DFT results

* hexafluorobutadiene adsorbed on Ru(0001), with a quarter layer of O in hcp hollows (2×2), undissociated, 0.99 molecules/nm²: vdW-DF2 (remark: at best metastable, as a reacted form is lower in r2SCAN+rVV10; a bond of the surface opens) shortest adsorbate–surface C–O distance 1.36 Å
* pyrrole adsorbed on bare RuO2(110), undissociated, 0.85 molecules/nm²: vdW-DF2 shortest adsorbate–surface C–O distance 1.39 Å